crystal, space group, case, functional, remark, result
ZrRb2Cl2Br4, C2/m, -, r²SCAN, -, density 3.674 g/cm³; mean distance to the nearest neighbour 2.754 Å; lattice constant a 12.58 Å; lattice constant b 7.543 Å; lattice constant c 6.257 Å; β of the conventional cell 96.34 °
ordered In0.75Al0.25As0.5Sb0.5, P3m1, +2% axial strain in the [0001] direction, GAM, -, "energy relative to the unstrained cell 3.024 meV/atom; uniaxial stress, positive in tension 1.497 GPa"
GaAg2BTe2Se2, C2, -, r²SCAN, -, highest zone-centre vibration of the computed cell 523.8 cm⁻¹; energy of mixing from Ag2GaBSe4 and Ag2GaBTe4 in the I-4 structure 11.25 meV/atom
PdAuCa2, P4/mmm, -, MACE-MPA-0 (machine-learned potential), -, elastic constant C44 24.77 GPa; Poisson's ratio (Hill average) 0.307; longitudinal speed of sound in a polycrystal 3.443 km/s; transverse speed of sound in a polycrystal 1.816 km/s; elastic Debye temperature 212.5 K
TlPF6, R-3m, "+1.6% biaxial strain in the (0001) plane, other dimensions held", DD-r2SCANH, -, computed smallest direct gap 9.926 eV
NiRh2Co, I-4m2, fixed CoRh2Pt cell, SCAN, -, net magnetic moment 1.22 μB/atom
Hf6N2O, P-31m, under 2.5 GPa, MACE-MPA-0 (machine-learned potential), without LO-TO splitting, highest zone-center phonon frequency 484 cm-1
tetragonal BaO2, -, -3% biaxial strain parallel to (110), HSEsol, -, computed band gap 3.56 eV
CuRhNb, I4mm, -, HSE, doubtful: it includes the strain energy of another functional's geometry, formation energy -0.31 eV/atom
HfTiMnPt, P4mm, -, HSE, -, computed band gap 0.00 eV
GeSbS3, R-3, -, HSE06+D3(BJ), -, computed band gap 1.03 eV
PbSnBa2O6, C2/m, -, GGA-PBEsol, -, density 7.795 g/cm³; mean distance to the nearest neighbour 2.200 Å; lattice constant a 10.28 Å; lattice constant b 5.926 Å; lattice constant c 5.987 Å; β of the conventional cell 125.5 °
Ti5NbC6, P-3m1, -, PET-OMat-S (machine-learned potential), -, elastic constant C44 177.2 GPa; Poisson's ratio (Hill average) 0.228; longitudinal speed of sound in a polycrystal 9.415 km/s; transverse speed of sound in a polycrystal 5.591 km/s; elastic Debye temperature 844.0 K
Cd4Mg2TeSSe4, C2/m, -1.5% biaxial strain parallel to (001), HSE, -, "computed smallest direct gap 0.470 eV; energy relative to the unstrained cell 3.905 meV/atom; mean in-plane stress, positive in tension -1.880 GPa"
InCsO2, R3m, -, PET-OMAD-S+D3(BJ) (machine-learned potential), -, shear modulus (Hill average) 39.56 GPa; Young's modulus (Hill average) 104.3 GPa; elastic constant C11 189.2 GPa; elastic constant C12 74.55 GPa; elastic constant C13 37.42 GPa; elastic constant C33 187.3 GPa
Ni4PtFe, P2/m, -, HISS, -, net magnetic moment 1.25 μB/atom
CdZn5Te6, P31m, -, r2SCAN+D3(BJ)-ATM+SOC, -, formation energy -0.52 eV/atom
CrMo2NbO6, R3, -, r2SCAN+rVV10, doubtful, volume 10.7 Å³/atom
BaO4, C2/c, -, r2SCAN+D3(BJ)-ATM, -, density of states within about 0.4 eV of the Fermi level 1.032 states/eV per atom
ordered Mg0.25Cd0.5Zn0.25Se, P3m1, -, r²SCAN, doubtful, lattice thermal conductivity along the c axis at 300 K 3.993 W/(m K)
Rh4CaP3, P4/mmm, -, PET-MAD-S 1.6 (machine-learned potential), without LO-TO splitting, highest zone-center phonon frequency 385 cm-1
SnMoW, I4/mmm, -, SevenNet-0 (machine-learned potential), doubtful: it relaxed to a cell whose proportions differ from the given one's by over 8%; without LO-TO splitting, highest zone-center phonon frequency 176 cm-1
Ba4AsSbBr2, P2/m, -, HSE, -, formation energy -1.78 eV/atom
ordered PbSi0.25Ge0.75, P3m1, -1.5% biaxial strain parallel to (10-10), r²SCAN, -, lowest optical phonon at the zone centre (negative if imaginary) 22.93 cm⁻¹
LuOH, R-3m, -, PBE0-1/3, -, volume 11.8 Å³/atom
ordered YNi2SiAs0.5P0.5, Amm2, -, GGA-PBEsol, -, bulk modulus 150 GPa
MoTiN, P4/nmm, fixed HfMoN cell, GGA-PBEsol, -, computed band gap 0.00 eV
MoYN3, Pmc21, -, GGA-PBEsol, -, hole mass (harmonic mean over directions) 1.051 m_e; shear modulus (Hill average) 72.81 GPa; Young's modulus (Hill average) 188.4 GPa; Poisson's ratio (Hill average) 0.294; longitudinal speed of sound in a polycrystal 6.473 km/s
AlAg2Ca2, Immm, -, HSE, -, bulk modulus 47 GPa
MgAg2SnS4, P-42m, -1% biaxial strain in the (001) plane, HSE, -, volume 23.9 Å³/atom
VCu2S4, P-42m, +0.8% biaxial strain parallel to (001), r2SCAN+D3(BJ), without LO-TO splitting, highest zone-center phonon frequency 470 cm-1
Al3Os4Si, P4/mmm, -, HISS, -, computed band gap 0.00 eV